1. tetragonal germanium(IV) oxide (GeO₂) (space group I4₁/amd): PBEsol lattice constant a 3.722 angstrom, lattice parameter c 9.108 angstrom
2. monoclinic Bi₂ScSbS₃Te₃ (space group Cm): HSE06 (remark: doubtful: it includes the strain energy of another functional's geometry) ΔH_mix relative to Bi₂Sb₂S₃Te₃ (Cm) and Bi₂Sc₂S₃Te₃ (Cm) -24.49 meV per atom
3. trigonal Na₃Cl₂I (space group P3̄m1), (101̄0) surface, 11.0 Å thick film: PBE valence band maximum below the vacuum level 5.73 eV
4. rhombohedral trinickel disulphide (Ni₃S₂) (space group R32), (0001) surface, 9.3 Å thick film: PBE workfunction 5.25 eV
5. rhombohedral Pt₃Pd₂ (space group R3̄m), (101̄1) surface, 7.1 Å thick film: PBEsol workfunction 5.43 eV
6. monoclinic ZrSnS₄ (space group P2/m), two-dimensional (2D) nanosheet, 2 ML: HSE06 computed minimum direct band gap 1.768 eV
7. MnP-type platinum monogermanide: PBEsol D(E) averaged from about 0.2 eV below to about 0.2 eV above EF 0.242 states/eV per atom
8. monoclinic Zn₂SnSiN₄ (space group Pc): r²SCAN computed width of the largest electronic gap close to EF 1.992 eV, computed ε(lowest unoccupied) − ε(highest occupied) 1.992 eV
9. orthorhombic Cd₂Zn₂PbGeO₈ (space group Pmm2): PBEsol+U (remark: doubtful: it includes the strain energy of another functional's geometry) ΔH_mix relative to CdZnPbO₄ (Pmma) and CdZnGeO₄ (Pmma) 17.09 meV per atom
10. rhombohedral Pt₂STe (space group R3m), two-dimensional (2D) nanosheet, 2 ML: PBE (remark: doubtful) workfunction 4.61 eV
11. hexagonal InGaSe₂ (space group P6₃mc), two-dimensional (2D) nanosheet, 2 ML: PET-MAD-S 1.6+D3(BJ) (machine-learned potential) cleavage energy 0.31 J m-2
12. monoclinic gallium sesquioxide, (100) surface, 18.2 Å thick film: PW91 computed VBM–CBM gap 1.88 eV [measured: bulk Ga2O3 (β, C2/m): optical gap = 4.7 eV (single crystal, (100) face, UV transmission)]